| compound | system | method | remark | transition level below conduction band (+1/-1) [eV] |
|---|---|---|---|---|
| N on O's site in amorphous InGaZnO4 | mean over sites | DFT-r2SCAN | a learned potential made the glass; not checked against measurements, and a related check on crystals missed; the RPA puts such levels lower in energy | 0.74 |